First-principles data

With PET-OMat-S+D3(BJ) (machine-learned potential), we obtain for RbNaMg2P2 in P4mm a shear modulus (Hill average) of 16.25 GPa, a Young's modulus (Hill average) of 40.54 GPa, an elastic constant C11 of 80.23 GPa, an elastic constant C12 of 7.28 GPa, an elastic constant C13 of 17.40 GPa and an elastic constant C33 of 25.29 GPa.